Simulation summary

According to LAK on r²SCAN geometries, an O atom (bonded to 1 Ga and 2 Zn; 2.74 Å from the defect) at an O vacancy holding one H (charge +1; as H on metal; the missing O was bonded to 1 Ga and 3 Zn; nearest metals Ga at 1.8 Å, Zn at 2.1 Å, Zn at 2.3 Å, Zn at 2.8 Å and Zn at 2.9 Å) in amorphous InGaZnO4 (cooled at 270 K/ps) (remark: such values missed their lab check; a learned potential made the glass) has a quadrupole coupling C_Q of ¹⁷O of 4.33 MHz.